We ran hybrid DFT (HSE06) on ScZrRhCu (space group F4̄3m, #216) ((001)-plane biaxial strain: +2.25%) and found that its electronic density of states near the Fermi level (within about 0.2 eV) is 0.589 states/eV per atom, its mean magnitude of the group velocity on the Fermi surface is 4.755 10⁵ m/s, its strain energy per atom is 10.68 meV atom⁻¹ and its average in-plane normal stress (+ tensile, − compressive) is 4.373 GPa.
We ran DFT-PBEsol on Bi2O2Te (space group I4/mmm) (+1.6% biaxial strain in the (001) plane, other dimensions held) and found that its electronic density of states near the Fermi level (within about 0.2 eV) is 0.062 states/eV per atom, its strain energy per atom is 6.701 meV atom⁻¹ and its average in-plane normal stress (+ tensile, − compressive) is 3.252 GPa.
We ran DFT (r2SCAN) on ZrPdAl (space group P63/mmc) (on the lattice of ZrNiAl) and found that its electronic density of states near the Fermi level (within about 0.2 eV) is 0.392 states/eV per atom, its orientationally averaged unscreened plasma frequency is 4.796 eV, its Drude plasma frequency for light polarized in the basal plane is 4.095 eV, its ħω_p,c is 5.956 eV, its orientationally averaged ρλ figure of merit is 13.43 10⁻¹⁶ Ω m² and its in-plane ρ0 × λ (⊥ c) is 17.53 10⁻¹⁶ Ω m².
When ReFeCo (space group P3m1, #156) is calculated with hybrid DFT (HSE06), the electronic density of states near the Fermi level (within about 0.2 eV) is 0.484 states/eV per atom, the spin polarisation near the Fermi level is -27.61 % and the maximum local spin moment is 3.387 Bohr magnetons.
We ran rMS-RPBEl on Mo6IrAl (space group P4/mmm) and found that its electronic density of states near the Fermi level (within about 0.2 eV) is 0.795 states/eV per atom.
We ran DFT (r2SCAN) on YNiB₂ (space group Amm2, #38) (under 4 GPa) and found that its electronic density of states near the Fermi level (within about 0.2 eV) is 0.578 states/eV per atom and its mean magnitude of the group velocity on the Fermi surface is 2.827 10⁵ m/s.
When ScAuZn₂ (space group I4/mmm, #139) (keeping the ScIrZn₂ lattice) is calculated with r2SCAN+SOC, the electronic density of states near the Fermi level (within about 0.2 eV) is 0.396 states/eV per atom and the mean magnitude of the group velocity on the Fermi surface is 4.968 10⁵ m/s.
We ran DFT (r2SCAN) on TiIrRhIn (space group I4̄m2, #119) and found that its electronic density of states near the Fermi level (within about 0.2 eV) is 0.285 states/eV per atom, its mean magnitude of the group velocity on the Fermi surface is 6.536 10⁵ m/s, its orientationally averaged unscreened plasma frequency is 4.638 eV, its ħω_p,c is 7.585 eV, its orientationally averaged ρλ figure of merit is 15.64 10⁻¹⁶ Ω m² and its in-plane ρ0 × λ (⊥ c) is 89.91 10⁻¹⁶ Ω m².
When TiNb3C2P2 (space group P3m1) is calculated with DFT (LDA), the electronic density of states near the Fermi level (within about 0.2 eV) is 0.270 states/eV per atom.
When FePd₂Cu (space group P4/mmm, #123) (ε_[001] = +1.5%, uniaxial) is calculated with r2SCAN+rVV10, the electronic density of states near the Fermi level (within about 0.2 eV) is 0.554 states/eV per atom, the mean magnitude of the group velocity on the Fermi surface is 5.272 10⁵ m/s, the spin polarisation near the Fermi level is -52.98 %, the maximum local spin moment is 3.339 Bohr magnetons, the strain energy per atom is 0.522 meV atom⁻¹ and the axial stress under uniaxial loading (tensile positive) is 1.032 GPa.
We ran TM on MgScZr (space group I4mm) and found that its electronic density of states near the Fermi level (within about 0.2 eV) is 0.842 states/eV per atom, its mean magnitude of the group velocity on the Fermi surface is 2.516 10⁵ m/s, its orientationally averaged unscreened plasma frequency is 2.709 eV, its Drude plasma frequency for light polarized in the basal plane is 2.992 eV, its ħω_p,c is 2.026 eV and its orientationally averaged ρλ figure of merit is 20.70 10⁻¹⁶ Ω m².
We ran hybrid DFT (HSE06) on SrRhGa (space group P4/nmm, #129) ((001)-plane biaxial strain: -1.5%) and found that its electronic density of states near the Fermi level (within about 0.2 eV) is 0.183 states/eV per atom, its strain energy per atom is 4.148 meV atom⁻¹ and its average in-plane normal stress (+ tensile, − compressive) is -1.715 GPa.
When In₂Al₃N₂Sb₃ (space group R3m, #160) is calculated with hybrid DFT (HSE06), the electronic density of states near the Fermi level (within about 0.2 eV) is 0.171 states/eV per atom.
We ran DFT (r2SCAN) on TaW₂Mo₃ (space group P4/mmm, #123) and found that its electronic density of states near the Fermi level (within about 0.2 eV) is 0.469 states/eV per atom, its orientationally averaged unscreened plasma frequency is 6.998 eV, its Drude plasma frequency for light polarized in the basal plane is 7.080 eV, its ħω_p,c is 6.831 eV, its orientationally averaged ρλ figure of merit is 8.611 10⁻¹⁶ Ω m² and its in-plane ρ0 × λ (⊥ c) is 8.573 10⁻¹⁶ Ω m².
We ran DFT (r2SCAN) on Ba2Li (space group I4/mcm) (on the lattice of Ba2Zn) and found that its electronic density of states near the Fermi level (within about 0.2 eV) is 1.398 states/eV per atom, its orientationally averaged unscreened plasma frequency is 2.666 eV, its Drude plasma frequency for light polarized in the basal plane is 2.424 eV, its ħω_p,c is 3.095 eV, its orientationally averaged ρλ figure of merit is 20.53 10⁻¹⁶ Ω m² and its in-plane ρ0 × λ (⊥ c) is 25.35 10⁻¹⁶ Ω m².
When Rb₃ZnF₆ (space group P1̄, #2) (keeping the K₃ZnF₆ lattice) is calculated with DFT (r2SCAN), the electronic density of states near the Fermi level (within about 0.2 eV) is 0.794 states/eV per atom.
When WMo₂ (space group Fd3̄m, #227) is calculated with r2SCAN+rVV10, the electronic density of states near the Fermi level (within about 0.2 eV) is 1.202 states/eV per atom.
When Fe₅Al₂ (space group R3̄m, #166) is calculated with DFT-PBEsol, the electronic density of states near the Fermi level (within about 0.2 eV) is 0.679 states/eV per atom, the spin polarisation near the Fermi level is -22.94 %, the Hill shear modulus is 82.68 GPa, the VRH Young's modulus is 215.1 GPa, the stiffness matrix element C11 is 335.6 GPa and the stiffness matrix element C12 is 120.7 GPa.
We ran HSE12+SOC on Mo₃CuAl₂ (space group Pm, #6) (keeping the Ti₃CuAl₂ lattice) and found that its electronic density of states near the Fermi level (within about 0.2 eV) is 0.475 states/eV per atom.
When SrHg₃Ga (space group I4mm, #107) (ε_[100] = +0.75%, uniaxial) is calculated with r2SCAN+SOC, the electronic density of states near the Fermi level (within about 0.2 eV) is 0.413 states/eV per atom.
When CdGaAsTe (space group R3m) is calculated with DFT-PBEsol, the electronic density of states near the Fermi level (within about 0.2 eV) is 0.051 states/eV per atom.
We ran optB88-vdW on Ta₂Se (space group P4/nmm, #129) and found that its electronic density of states near the Fermi level (within about 0.2 eV) is 0.651 states/eV per atom.
When Cr₆O (space group P3̄1m, #162) is calculated with r2SCAN-L, the electronic density of states near the Fermi level (within about 0.2 eV) is 1.120 states/eV per atom.
When HfNbCu (space group P4/nmm, #129) is calculated with DFT-PBEsol, the electronic density of states near the Fermi level (within about 0.2 eV) is 0.805 states/eV per atom, the Hill shear modulus is 57.94 GPa, the VRH Young's modulus is 154.0 GPa, the stiffness matrix element C11 is 210.9 GPa, the stiffness matrix element C12 is 113.9 GPa and the stiffness matrix element C13 is 116.9 GPa.
When Zr₂CO (space group R3̄m, #166) (ε_[0001] = -1%, uniaxial) is calculated with DFT (LDA), the electronic density of states near the Fermi level (within about 0.2 eV) is 0.296 states/eV per atom and the mean magnitude of the group velocity on the Fermi surface is 6.764 10⁵ m/s.
When Ba₂AuCu₂ (space group R3̄m, #166) (keeping the Ba₂RhCu₂ lattice) is calculated with DFT (r2SCAN), the electronic density of states near the Fermi level (within about 0.2 eV) is 0.667 states/eV per atom, the orientationally averaged unscreened plasma frequency is 3.007 eV, the Drude plasma frequency for light polarized in the basal plane is 3.362 eV, the ħω_p,c is 2.126 eV, the orientationally averaged ρλ figure of merit is 24.11 10⁻¹⁶ Ω m² and the in-plane ρ0 × λ (⊥ c) is 20.92 10⁻¹⁶ Ω m².
We ran hybrid DFT (HSE06) on YHf₂B₆ (space group P6/mmm, #191) and found that its electronic density of states near the Fermi level (within about 0.2 eV) is 0.126 states/eV per atom.
When VNb2C2 (space group R-3m) is calculated with r2SCAN+D3(BJ)+SOC, the electronic density of states near the Fermi level (within about 0.2 eV) is 0.404 states/eV per atom.
When TiVC (space group P4/nmm, #129) (keeping the TiVN lattice) is calculated with SCAN, the electronic density of states near the Fermi level (within about 0.2 eV) is 0.706 states/eV per atom.
We ran DFT-PBEsol on SrIrFeB₂ (space group I4̄m2, #119) and found that its electronic density of states near the Fermi level (within about 0.2 eV) is 0.688 states/eV per atom, its spin polarisation near the Fermi level is -38.10 % and its maximum local spin moment is 0.451 Bohr magnetons.
We ran r2SCAN+D3(BJ)-ATM on RuRh₃ (space group I4/mmm, #139) and found that its electronic density of states near the Fermi level (within about 0.2 eV) is 1.171 states/eV per atom and its mean magnitude of the group velocity on the Fermi surface is 5.038 10⁵ m/s.
When Ti₂CuAs₄ (space group P4̄m2, #115) is calculated with DFT (r2SCAN), the electronic density of states near the Fermi level (within about 0.2 eV) is 0.323 states/eV per atom.